Compound; Space group; System; Method; Remark; Formation energy from the elements [eV atom⁻¹]
Ge2SbTe2Se; Pm; -; HSE06; doubtful: it includes the strain energy of another functional's geometry; -0.03
Ag3Ti2; I4/mmm, no. 139; -; HSE06; -; 0.10
BiSn4Ca2Sb3; Pm, no. 6; -; r2SCAN; doubtful: it includes the strain energy of another functional's geometry; -0.27
SnNi5As2; Immm, no. 71; -; MACE-MPA-0 (machine-learned potential); -; -0.23
Zn3TlInSe6; R3; -; r2SCAN; -; -0.66
Fe2UGe2; I4/mmm, no. 139; -; rVV10; -; -0.24
NiCo2Mn; I-4m2, no. 119; -; r2SCAN; -; -0.04
RhRu3Y2B4C2; C222, no. 21; -; TM; doubtful: it includes the strain energy of another functional's geometry; -0.37
CrIr2Rh; P4/mmm; -; r2SCAN; -; -0.21
TiTe; P-6m2, no. 187; -; MACE-MPA-0 (machine-learned potential); -; -0.60
Al4Cu2WNb; C222, no. 21; ordered, space group C222; r2SCAN+SOC; doubtful: it includes the strain energy of another functional's geometry; -0.11
LaYTa2O8; C2; -; PBEsol; -; -3.34